First-principles data

Compound, Case, Functional, Remark, Result
a free-standing (-101) film of 8 cation layers cut from monoclinic (P21/c) Hf0.5Zr0.5O2, "Hf and Zr in alternate planes, with 3 × (O replaced by NH) on each face per 35 Å² cell", HSE06 on r2SCAN+rVV10 geometries, not checked against measurements; sensitive to the arrangement of H; the k-mesh can miss a band edge, ionisation energy I (mean of top and bottom faces) 5.34 eV; electron affinity χ (two-surface average) 0.78 eV; theoretical electronic band gap (counting any surface states) 4.57 eV
a free-standing (001) film of 4 cation layers cut from tetragonal (P42/nmc) HfO2, "indexed on a 3.6 × 3.6 × 5.2 Å cell, in-plane lattice relaxed, with areas as cut, bare", r2SCAN+rVV10, "not checked against measurements; the film left that phase as it relaxed, and what it became depends on the search; the k-mesh can miss a band edge", ionisation energy I (mean of top and bottom faces) 8.57 eV; electron affinity χ (two-surface average) 3.77 eV; theoretical electronic band gap (counting any surface states) 4.80 eV
Pca2_1 ZrO2 (010) slab in vacuum (6 cation layers), "c as the polar axis, biaxial strain of +3%, no adsorbates", r2SCAN+rVV10, the same calculation in HSE06 missed its lab check; it may have no barrier to the lower form; only metastable; the k-mesh can miss a band edge, IE from the bulk valence band edge (two-face mean) 7.87 eV
free-standing rutile (P42/mnm) TiO2(101) slab with 6 cation layers, "2×1 slab, 2 NH replacing as many O per surface per 50 Å² cell", one-shot HSE06 on r2SCAN+rVV10 orbitals and geometries, this method missed its lab check; sensitive to the arrangement of H; the k-mesh can miss a band edge, IE from the bulk valence band edge (two-face mean) 7.28 eV